First-principles data

Y4SnN2S [P-6m2, no. 187], neutral N-site vacancy, 32-atom cell, from the pure elements
functional: PET-OMAD-S (machine-learned potential)
formation enthalpy: 4.54 eV

BaAu3Ge [C2/m], Ag substituting for Au (4-fold site), 1 in 18
functional: DFT-r2SCAN
unit cell dimension a: 9.266 angstrom
unit-cell parameter b: 9.207 angstrom
unit cell dimension c: 5.519 angstrom
mean dopant-site bond length (CN = 4): 2.781 angstrom
relative variation of the volume per atom: 0.147 %

Ge3Sb2SeTe5 [Cm, no. 8], neutral Te-site vacancy (site 5 of 5), 33-atom cell, from the pure elements
functional: DFT (LDA)
remark: doubtful: it includes the strain energy of another functional's geometry
formation enthalpy: 2.04 eV

Ge2Si2C [Cm], (010) surface, 5.4 Å film
functional: DFT (LDA)
average DOS within approximately ±0.2 eV of the Fermi level: 0.457 states/eV per atom